We ran r²SCAN+rVV10 on the reaction C4H10O3P* + H2 → BuPO3H2 + H* at a full inhibitor layer of butylphosphonic acid (bound by BuPO3H2 → PC4H10O3* + ½ H2; 5.6 per nm²) on bare (100) face of TiN (1.78 nm² surface unit cell) (remark: this method missed its lab check on layers' densities and losses; a higher saddle may lie on the way) and found that its E_TS relative to the separated reactants is 2.65 eV and its largest barrier from a minimum on the path itself is 1.45 eV.
We ran transition-state theory on rev-vdW-DF2//r²SCAN+rVV10 on (1-ethyl-1,4-cyclohexadiene)(ethylbenzene)ruthenium adsorbed on α-cristobalite SiO2(101) with a surface Si-H density of 4.9 nm⁻² (at a gas pressure of 10 Pa, in a 1.63 nm² simulation cell) (remark: not checked against measurements) and found that its log10(equilibrium coverage) of the molecularly adsorbed species at 250 °C, as a fraction of sites and with reactions neglected is -8.9.
When the reaction MoO2Cl2 → MoO2Cl* + Cl* at a full inhibitor layer of acetylacetone (enol) (bound by Hacac + OH* → C5H7O2* + H2O; 3.3 per nm²), less one molecule per cell, on amorphous HfO2 surface bearing 6.7 OH groups per nm² (at a gas pressure of 10 Pa, in a 1.19 nm² simulation cell) is calculated with transition-state theory on HSE06-D3(BJ)//r²SCAN+rVV10 (remark: not checked against measurements; from a constrained structure, not a true saddle; one patch of a glass that a learned potential made; the inhibitors move aside, over an unknown barrier; the top may be a constrained point on the way into the layer; the top of the way in, as none of the reaction's own was located; with estimated vibrations), the log10[k(400 °C)/s⁻¹] for the adsorbed precursor state reacting is 5.0.